Calculated properties

Within transition-state theory on rev-vdW-DF2//r²SCAN+rVV10 (no better than guessing on published processes), the initial uptake of bis(ethylcyclopentadienyl)ruthenium with no inhibitor on bare Ru(0001) surface versus the bare amorphous HfO2 surface (precursor at 10 Pa) (remark: this method missed its lab check on sticking probabilities; first steps on ideal surfaces, not a film's selectivity; one patch of a glass that a learned potential made; the limits are for a further step that takes 1 s or no time; this approach missed its lab check on selectivity; uptake on Ru(0001) may be too high; uptake on bare HfO2 may be too low) is found to have a lower bound of log₁₀(r_A/r_B) with A = Ru(0001) and B = bare HfO2 at 150 °C of 0.0 and an upper-bound log10 uptake-rate ratio, Ru(0001) to bare HfO2, at 150 °C of 19.6.